Computed values

With PBEsol, we obtain for Ca$_3$Mg$_7$Ag$_4$ (space group C2/m, No. 12) a near-Fermi-level density of states (DOS, window half-width ≈ 0.4 eV) of 0.533 states/eV per atom.
Calculations on Sr2TaNb4CO8 (space group C2) (far pair) with HSE06 yield a near-Fermi-level density of states (DOS, window half-width ≈ 0.4 eV) of 0.132 states/eV per atom.
Calculations on Se-site Te in Pd$_5$InSe (space group P4/mmm, No. 123) (1 in 4) with PBEsol yield a near-Fermi-level density of states (DOS, window half-width ≈ 0.4 eV) of 0.420 states/eV per atom.
With HSE06, we obtain for Bi substituting for Si in Ir3Si (space group I4/mcm) (12.5% Bi) (remark: doubtful: the average over energy may be far from the value at the Fermi level itself, and can even change the other way) a near-Fermi-level density of states (DOS, window half-width ≈ 0.4 eV) of 0.373 states/eV per atom.
With HSE06, we obtain for PtAg$_3$ (space group Pm$\bar{3}$m, No. 221) a near-Fermi-level density of states (DOS, window half-width ≈ 0.4 eV) of 0.221 states/eV per atom.
With HSE06, we obtain for CoPdNi$_2$ (space group I$\bar{4}$m2, No. 119) (remark: doubtful: the cells may be in different spin or electronic states, so their differences needn't come from the stated change) a near-Fermi-level density of states (DOS, window half-width ≈ 0.4 eV) of 0.347 states/eV per atom, a spin polarisation near the Fermi level of -51.64 % and a maximum spin magnetic moment on a single atom of 2.310 Bohr magnetons.
Calculations on Ir7Pt (space group Fm-3m) with r²SCAN+SOC yield a near-Fermi-level density of states (DOS, window half-width ≈ 0.4 eV) of 1.036 states/eV per atom.
Calculations on Mn$_2$Ga$_2$Ge (space group P$\bar{3}$m1, No. 164) with vdW-DF-cx yield a near-Fermi-level density of states (DOS, window half-width ≈ 0.4 eV) of 0.660 states/eV per atom, a spin polarisation near the Fermi level of 1.14 % and a maximum spin magnetic moment on a single atom of 2.186 Bohr magnetons.
Calculations on In$_2$Sn$_2$BiSb (space group P$\bar{4}$m2, No. 115) with rMS-RPBEl (remark: doubtful) yield a near-Fermi-level density of states (DOS, window half-width ≈ 0.4 eV) of 0.332 states/eV per atom.
Calculations on Se-site S (next to 4 Rh) in MnRh$_5$Se$_8$ (space group I$\bar{4}$m2, No. 119) (1 in 16) with WC yield a near-Fermi-level density of states (DOS, window half-width ≈ 0.4 eV) of 0.514 states/eV per atom, a spin polarisation near the Fermi level of 7.13 %, a net spin magnetic moment per cell of 4.791 Bohr magnetons and a maximum spin magnetic moment on a single atom of 3.203 Bohr magnetons.
With PBEsol, we obtain for Sr-site Ca (next to 12 Rh and 6 Zn) in Sr$_2$Rh$_5$Zn$_5$ (space group Pmmm, No. 47) (1 in 4) a near-Fermi-level density of states (DOS, window half-width ≈ 0.4 eV) of 0.630 states/eV per atom.
Calculations on V$_3$SiC (space group Cmcm, No. 63) with MS-B86bl yield a near-Fermi-level density of states (DOS, window half-width ≈ 0.4 eV) of 0.587 states/eV per atom.